First-principles data

Compound; Space group; Method; Calculated smallest direct gap [eV]
Al3PAs2; I-4m2, #119; GW (G0W0 from PBE); 2.508